At the PW91 level, N substituting for O (site 1 of 4) in Mg4CdCuO6 (P2/m) (4.17% N) (remark: doubtful) shows a net spin magnetic moment per cell of 5 Bohr magnetons.
According to DFT-r2SCAN, the rhombohedral TaSiC<sub>2</sub> (11-20) surface (R3m, rhombohedral) (6.4 Å slab) has an ionisation energy of 4.35 eV.